Simulation summary

Zr₂AuGe₂ (P4/mbm), (100) facet, 10.2 Å thick layer | MS1 | density of states within about 0.2 eV of the Fermi level: 0.637 states/eV per atom
La₂AlSi (Amm2), (010) facet, 11.2 Å thick layer | HISS+SOC | density of states within about 0.2 eV of the Fermi level: 0.740 states/eV per atom
Ni3S2 (R32), (0001) surface, 9.3 Å film | r2SCAN+rVV10 | density of states within about 0.2 eV of the Fermi level: 0.813 states/eV per atom
Nb2Mo3 (P4/mmm), (110) surface, 9.0 Å film | PBEsol | density of states within about 0.2 eV of the Fermi level: 0.794 states/eV per atom